PET-OMat-S (machine-learned potential) gives a 2D slab of ordered Sn0.5Ge0.5Te0.5Se1.5 an energy of mixing from SnGeSe4 and SnGeTe4 as such sheets of 3.485 meV/atom.